Calculations on a pair made of a cadmium-on-gallium substitution and a magnesium-on-gallium substitution in hexagonal GaN (charge 0, spin 1, about Cs symmetry, nucleus: Ga with 4 N at 1.93 to 1.96 Å, 5.2 Å from the atom with the most spin) with PBEsol on HSE06 geometries yield a ⁶⁹Ga quadrupole coupling constant of 6.75 MHz and a spin density integrated over the atom's Voronoi cell of 0.002 electrons.
Calculations on a pair made of a nitrogen-on-oxygen substitution and a sulfur-on-oxygen substitution in beta-Ga$_{2}$O$_{3}$ (charge 0, spin 1/2, on the O site with 3 Ga at a mean 1.91 Å and the O site with 3 Ga at a mean 1.87 Å, about C1 symmetry, nucleus: Ga with 4 O at 1.83 to 1.86 Å, 3.29 Å from the atom with the most spin) with r2SCAN on HSE06 geometries (remark: this charge is never the stable one; the sign means little, as η is near 1) yield a ⁶⁹Ga quadrupole coupling constant of -14.3 MHz.